Calculated properties

Task: estimate the r2SCAN+rVV10 result for C10H8MnN14 in P-1, No. 2.
Answer: ∂Eg/∂p -103 meV/GPa, calculated derivative of the band gap with respect to ln V 1.47 eV, calculated rate of change of the minimum vertical gap with the natural logarithm of volume 1.54 eV, logarithmic volume derivative of the magnetic moment -0.03 and bulk modulus 14.2 GPa

Task: estimate the HSE06 result for CoMnO4 in C2/c, No. 15.
Answer: largest magnitude of the magnetisation integrated over one Mn-centred atomic sphere 2.65 μ_B and largest magnitude of the magnetisation integrated over one Co-centred atomic sphere 1.02 μ_B

Q: What does r²SCAN give for FeMoRuZn in F-43m, No. 216?
A: The average Bader charge of Mo is 0.49 e, the average Bader charge of Fe is 0.13 e, the average Bader charge of Ru is -0.74 e and the average Bader charge of Zn is 0.12 e.

Task: estimate the r2SCAN+rVV10 shifted to the HSE06 gap result for Br4LiNaSn in Imma, No. 74.
Answer: direct-transition absorption onset at α = 1 × 10⁴ cm⁻¹ 3.60 eV, calculated absorption onset relative to the band gap 0.26 eV, direct-transition absorption onset at α = 10 × 10⁴ cm⁻¹ 3.83 eV, α_direct at λ = 589 nm 0.00 per μm and limiting efficiency of a 0.5-micrometre-thick solar cell based on the direct absorption spectrum 0.8 %

Task: estimate the r²SCAN result for Ni3Sc in P63/mmc, No. 194.
Answer: average Bader charge of Sc 1.53 e and average Bader charge of Ni -0.51 e

Q: What does r2SCAN+U give for As4Ca3Mn3O16 in P21/c, No. 14?
A: The calculated Eg is 2.80 eV.

Task: estimate the r²SCAN result for Au11CaSn in C2/m, No. 12.
Answer: imaginary dielectric function ε2 (interband only) at 0.5 eV 108, imaginary dielectric function ε2 (interband only) at 0.75 eV 70, imaginary dielectric function ε2 (interband only) at 1 eV 47, imaginary dielectric function ε2 (interband only) at 1.25 eV 34, imaginary dielectric function ε2 (interband only) at 1.5 eV 23 and imaginary dielectric function ε2 (interband only) at 2 eV 11

Task: estimate the r²SCAN result for Mg2Rh5P3 in Cmc21.
Answer: average volume of magnesium atoms by Bader partitioning 5.3 Å^3, average volume of rhodium atoms by Bader partitioning 17.3 Å^3 and average volume of phosphorus atoms by Bader partitioning 14.7 Å^3

Task: estimate the r2SCAN+rVV10 result for Ag3Pd3Te8 in R-3m, No. 166.
Answer: average Bader charge of Ag 0.09 e, average Bader charge of Pd -0.10 e and average Bader charge of Te 0.01 e

Task: estimate the r²SCAN result for AuSr2Zn7 in P-4m2, No. 115.
Answer: imaginary dielectric function ε2 (interband only) at 3 eV 5.1 and imaginary dielectric function ε2 (interband only) at 5 eV 4.9

Task: estimate the r²SCAN result for AlPtZr in P-62m, No. 189.
Answer: average Bader charge of Zr 1.72 e, average Bader charge of Pt -3.38 e and average Bader charge of Al 1.66 e

Task: estimate the r2SCAN+rVV10 result for BiGe2La6Te3 in C2/m, No. 12.
Answer: mean atomic volume 33.4 Å³ per atom

Q: What does r²SCAN give for HfNi3P2 in C2/m?
A: The hafnium 5d density of states at the Fermi energy per eV per hafnium atom is 0.63, the nickel 3d density of states at the Fermi energy per eV per nickel atom is 0.50 and the phosphorus 3p density of states at the Fermi energy per eV per phosphorus atom is 0.20.

Q: What does r²SCAN give for In3Pt3Sr in Pmmn, No. 59?
A: The real part ε1 of the complex permittivity for 633 nm light is -10 and the imaginary part of the dielectric function at 633 nm is 14.

Task: estimate the r²SCAN result for Y3ThRu4 in R-3m.
Answer: unscreened plasma energy of the conduction electrons 4.34 eV, energy of the lowest-lying plasmon 11.81 eV, plasmonic FOM (−Re ε/Im ε) at 633 nm 0.05, solar absorptance at zero transmittance 42 %, daylight transmission at 10 nm thickness 32 % and spectral width of the indefinite-permittivity range 0.00 eV

Task: estimate the r²SCAN result for FGeLaZn in P4/nmm, No. 129.
Answer: real part ε1 of the complex permittivity for 633 nm light 19 and imaginary part of the dielectric function at 633 nm 11

Q: What does r²SCAN give for Au3Cu12Ga in P4/mmm, No. 123?
A: The imaginary dielectric function ε2 (interband only) at 3 eV is 7.5 and the imaginary dielectric function ε2 (interband only) at 5 eV is 5.5.

Q: What does r2SCAN+rVV10 give for Ir2La6S3Se in C2/m, No. 12?
A: The average Bader charge of La is 1.59 e, the average Bader charge of Ir is -1.91 e, the average Bader charge of Se is -1.38 e and the average Bader charge of S is -1.44 e.

Q: What does r2SCAN+U give for VO2 in Pnma?
A: The m*_DOS (electrons) is 1.4 m_e, the Nc at 300 K is 4e+19 cm⁻³, the energy distance to the next-lowest conduction band with the same spin orientation is 0.13 eV, the absolute energy difference between the majority- and minority-spin conduction band edges is 0.90 eV, the mh is 1.8 m_e and the valence-band density-of-states effective mass is 1.9 m_e.

Q: What does r2SCAN+rVV10 give for BiPuS4Tl2 in P2/m, No. 10?
A: The principal EFG component Vzz at the Bi site is 6.12 ×10²¹ V/m², the asymmetry parameter of the electric field gradient at Bi is 0.61, the absolute value of the nuclear quadrupole coupling constant of bismuth is 62.4 MHz and the highest NQR transition frequency for Bi is 10.1 MHz.

Q: What does r2SCAN+rVV10 give for S6SrTe3 in Cmc21, No. 36?
A: The E_above_hull is 79 meV atom⁻¹, the cohesive energy of the solid is 3.23 eV per atom, the mass density is 4.21 g cm⁻³ and the E_form (SOC) is -0.432 eV per atom.

Q: What does r2SCAN+rVV10 shifted to the HSE06 gap give for CaSnTe2 in P4/mmm, No. 123?
A: The calculated absorption onset relative to the band gap is 0.13 eV, the direct-transition absorption onset at α = 10 × 10⁴ cm⁻¹ is 1.12 eV, the α_direct at λ = 589 nm is 94 per μm and the limiting efficiency of a 0.5-micrometre-thick solar cell based on the direct absorption spectrum is 14.0 %.

Task: estimate the r²SCAN result for PtAg3Zn4 in P4/mmm.
Answer: mean atomic volume 15.2 Å³ per atom

Task: estimate the HSE06 result for Cu2GaMgS4 in I-42m, No. 121.
Answer: largest magnitude of the magnetisation integrated over one Cu-centred atomic sphere 0.24 μ_B

Q: What does r2SCAN+rVV10 give for GeLiScSe3 in P21/m, No. 11?
A: The electron band mass is 0.90 m_e.

Task: estimate the r2SCAN+rVV10 result for LiNa3Se6Th2 in C2/m, No. 12.
Answer: m*_DOS (electrons) 1.3 m_e, Nc at 300 K 3.7e+19 cm⁻³, energy distance from the lowest conduction band to the next 0.21 eV, mh 2.4 m_e, valence-band density-of-states effective mass 4.7 m_e and effective density of states for holes at T = 300 K 2.6e+20 cm⁻³

Q: What does r²SCAN give for Pd6Cu5In in Cmmm?
A: The L* (CIELAB colour) is 82, the CIELAB red-green coordinate a* is 1, the colour coordinate b* is 6 and the chroma C* is 6.

Task: estimate the r²SCAN result for LaZn12 in I4/mmm, No. 139.
Answer: rigidity modulus 59.5 GPa, E 146 GPa, transverse contraction ratio 0.23, mass density 7.50 g cm⁻³, bulk modulus 88.6 GPa and Ranganathan–Ostoja-Starzewski anisotropy index 0.16

Q: What does r²SCAN give for GeScSm in I4/mmm, No. 139?
A: The R(450 nm) is 45 %, the R(550 nm) is 48 %, the R(633 nm) is 51 % and the R(650 nm) is 50 %.

Task: estimate the r2SCAN+rVV10 result for NbVSe4 in P2/m.
Answer: average volume of niobium atoms by Bader partitioning 13.0 Å^3, average volume of vanadium atoms by Bader partitioning 10.0 Å^3 and average volume of selenium atoms by Bader partitioning 27.3 Å^3

Task: estimate the r²SCAN result for LaO16V4Y3 in C222, No. 21.
Answer: m*_DOS (electrons) 1.2 m_e, Nc at 300 K 3.5e+19 cm⁻³, energy distance from the lowest conduction band to the next 0.33 eV, mh 4.7 m_e, valence-band density-of-states effective mass 6.6 m_e and effective density of states for holes at T = 300 K 4.2e+20 cm⁻³

Task: estimate the r²SCAN result for Mn3W13 in Amm2, No. 38.
Answer: mean atomic volume 15.3 Å³ per atom